DFT results

EtSH adsorbed on graphite(0001), molecular adsorbate, areal density 0.77 nm⁻²; r2SCAN+rVV10; min. nonbonded d(H···C), H in adsorbate, C in surface 2.79 Å